First-principles data

| Formula | Space group | System | Functional | Result |
|---|---|---|---|---|
| cubic HgTe | F-43m | +2% [111] uniaxial strain, lateral dimensions fixed | Stillinger-Weber (force field) | elastic strain energy 2.722 meV per atom; σ_uniaxial (tensile > 0) 1.284 GPa |
| BiScO3 | Cc | -1.5% equibiaxial strain in (001) | PET-OMAD-S (machine-learned potential) | elastic strain energy 2.838 meV per atom; mean biaxial stress (tension positive) -2.317 GPa |